1. RbK2Ag3C6 [C2/m]: DFT-r2SCAN atomic volume 24.9 Å3/atom
2. ordered Ga0.2In0.6Al0.2N [R3m, No. 160]: r²SCAN-L theoretical E_gap 0.21 eV